[r2SCAN linear response, Monte Carlo] Rb₂CoPdF₆ (rubidium cobalt palladium fluoride) (No. 123): Néel temperature from linear-response theory = 526 K
[r2SCAN+U] MnCrO₃ (manganese chromium oxide) (No. 2): crystallographic density Dx = 5.14 g/cm^3
[r2SCAN+D4] C2H2N3Cl (P21): magnetic moment per atom = 0.00 Bohr magnetons per atom
[r²SCAN] CuMn₂O₄ (copper manganese oxide) (No. 141): formation enthalpy = -1.71 eV atom⁻¹
[r2SCAN+rVV10] Cs6GaBi3 (P21/m): bulk modulus B = 13 GPa
[r2SCANh] CoAgSeCl (No. 24): cell volume per atom = 24.7 Å³ per atom
[r²SCAN] YScPt2 (Pmmn): cell volume per atom = 20.4 Å³ per atom
[r²SCAN] Pt₂LaB₂C (No. 139): calculated bandgap energy = 0.00 eV [experimental value: band gap = 0 eV (LuNi2B2C type, a metal, no gap)]